Compound & Symmetry & Case & Theory & Result \\
\hline
iridium silicide (IrSi) & No. 198 & H_i & r²SCAN & binding energy of one added H atom -1.61 eV; volume that one added H atom takes up 4.3 Å³; change of the cell's net moment with one H atom added 0.00 μB \\
Ni2AuSn4 intermetallic & No. 166 & (10-11)-oriented surface, slab: large & RPBE & adsorption energy of H by RPBE 0.08 eV; adsorption energy of CO by RPBE -0.72 eV; adsorption energy of H less that of CO by RPBE 0.80 eV \\
ZnBe4Se4S & P21 & (20-1) surface & r2SCAN+rVV10 & surface energy 0.6 J/m2 \\
TaPt3 & P21/m & (10-1) surface & r²SCAN & work function 4.9 eV \\